Computed values

Ge (germanium) [Fd-3m], interstitial iron atom at a 30° Shockley partial dislocation, Burgers vector 1/6⟨112⟩, line along ⟨110⟩, glide plane (111), core structure: glide set, with its core atoms paired along the line, one defect per 16.1 Å of line
functional: dielectric-dependent r2SCAN hybrid on r2SCAN geometries
remark: the same calculation in r2SCAN missed its lab check in Si; an electronic state is unsure
binding energy to the dislocation (positive if they attract, Fermi level at mid-gap, charge -1 at the core and +1 in the bulk): 0.44 eV

the gas-phase oxidative addition RhCl(CO)2 + GeH4 → RhH(GeH3)Cl(CO)2
functional: PBE0-D3(BJ)//ωB97X-D3(BJ)
remark: the same calculation in ωB97M-V missed its lab check on activation energies
transition-state enthalpy at 298 K (relative to the separated reactants, singlet path, step 2 of 2): -72.1 kJ/mol

aqueous conversion of [Zn(C6H18N4)(H2O)2]²⁺ (distorted octahedral, singlet, ligand bound by 4 amine N) to [Zn(C6H18N4)]²⁺ (tetrahedral, singlet, ligand bound by 4 amine N), balanced by liquid water; ligand, in any protonation state: triethylenetetramine
functional: PBE0-D3(BJ)/SMD//B3LYP-D4 with no outer waters
remark: not checked against measurements
standard Gibbs energy change at 25 °C: -4.1 kJ/mol

tetragonal lead(II) titanate [P4mm], substitutional rhenium impurity at the lead site
functional: r2SCAN with HSE06 band edges
remark: spin-orbit coupling matters here, and is left out; less sure for a partly filled d or f shell; the host's gap is unsure
transition level above valence band (+4/+3): 1.42 eV
transition level below conduction band (+4/+3): 1.64 eV
transition level above valence band (+3/+2): 1.74 eV
transition level below conduction band (+3/+2): 1.32 eV
transition level above valence band (-1/-3): 2.51 eV
transition level below conduction band (-1/-3): 0.54 eV

loss of the CH3CH(CH2)CH3 ligand from Al(CH3CH(CH2)CH3)Cl2* to form AlCl2* and CH3CH(CH2)CH3* on the Al-terminated (100) surface of NiAl
functional: RPBE//rev-vdW-DF2
remark: this method puts whole depositions too far uphill
reaction energy (each species adsorbed separately): 0.04 eV

the reaction SiCl4* → SiCl3* + Cl* on Si-terminated IrSi(011) (axes b < a < c) precovered with 19.1 Ir per nm², 1.57 nm² cell
functional: optB88-vdW//rev-vdW-DF2
remark: the same calculation in rev-vdW-DF2 missed its lab check on clean surfaces' barriers; it binds differently on the clean surface
energy of the transition state less that on the clean surface, both relative to the gas: -0.75 eV

hexagonal lanthanum sesquioxide, vacancy–zirconium complex (Vac_O–Zr_La), charge 0, spin 1/2, on the O site with 4 La at a mean 2.39 Å, about Cs symmetry, nucleus: La with 6 O at 2.34 to 2.78 Å, 3.76 Å from the atom with the most spin
functional: HSE06
remark: hardly checked against measurements for such a metal; this charge is never the stable one; the orbital term is left out, and may be large; the isotropic part lacks core polarization
isotropic ¹³⁹La hyperfine coupling a: 94.8 MHz
axial ¹³⁹La hyperfine coupling b (A∥ = a + 2b): 12.3 MHz

aqueous cleavage of the Si-Ge bond of SiH-Ge at a corner of a ten-atom cage cut from silicon and capped with H, as on a (111) face, with Si elsewhere (a cluster model of SiGe) by HF2⁻, 3 further explicit waters, etchant at 1 mol/L, associative path
functional: LC-ωPBE-D3(BJ)/SMD//B3LYP-D4
remark: this method missed its lab check
Gibbs energy of the reactant complex relative to the separated reactants (25 °C): 25.7 kJ/mol
Gibbs energy of the first transition state relative to the separated reactants (Si-F forms, 25 °C): 72.0 kJ/mol
Gibbs energy of the first intermediate relative to the separated reactants (adduct, 25 °C): 67.7 kJ/mol
Gibbs energy of the second intermediate relative to the separated reactants (with the bond broken and a new group on the center, 25 °C): 103.1 kJ/mol
Gibbs energy of the third transition state relative to the separated reactants (H transfer, 25 °C): 95.5 kJ/mol
Gibbs energy of the product complex relative to the separated reactants (25 °C): -6.5 kJ/mol

amorphous In-Ga-Zn oxide (In:Ga:Zn = 1:3:6), In atom (bonded to 5 O; 3.01 Å from the defect) at an O vacancy (charge 0; the missing O was bonded to 3 In and 1 Zn; nearest metals In at 2.0 Å, Zn at 2.4 Å, In at 2.5 Å, In at 2.5 Å and In at 3.0 Å)
functional: r2SCAN
remark: such values missed their lab check, which had only other elements; a learned potential made the glass; it may ionize in a larger cell
quadrupole coupling C_Q of ¹¹⁵In: -182 MHz
field-gradient asymmetry η: 0.59

amorphous In-Zn oxide (In:Zn = 2:1), O atom (bonded to 4 Zn; 2.71 Å from the defect) at interstitial H (charge +1; as a hydroxyl; nearest metals Zn at 2.4 Å, Zn at 2.5 Å, Zn at 2.5 Å, In at 2.8 Å and Zn at 2.9 Å)
functional: LAK on r2SCAN geometries
remark: such values missed their lab check; a learned potential made the glass
quadrupole coupling C_Q of ¹⁷O: 1.61 MHz

4H-SiC(0001) with a full H monolayer on the surface Si atoms, after 3.1 nm⁻² of the H have been replaced by Cl, reaction H(surface) + 1/2 Cl2(g) → Cl(surface) + 1/2 H2(g), 0.98 nm² cell
functional: rev-vdW-DF2//r2SCAN+rVV10
remark: r2SCAN+rVV10 missed its lab check on metals; on the hexagonally stacked one of this polytype's two terraces
mean reaction energy (from zero up to this coverage): -1.80 eV

ordered Mg0.5Zn0.5O [Pmc2_1], substitutional carbon impurity at the zinc site, an ordered alloy
functional: r2SCAN
distance from the C atom to its nearest neighbour, O (charge 0): 1.30 Å
displacement of the C atom from the lattice site (charge 0): 1.34 Å